First-principles data

Task: estimate the hybrid DFT (HSE06) result for the H_i-v_Ge complex in zinc-blende Si0.5Ge0.5 (an ordered alloy, net spin 0 μB at charge -1 and 1 μB at charge -2) (remark: the same atoms are lower as another defect; the spin is unsure).
Answer: trap level Et − Ev (-/2-) 0.98 eV and trap depth Ec − Et (-/2-) 0.11 eV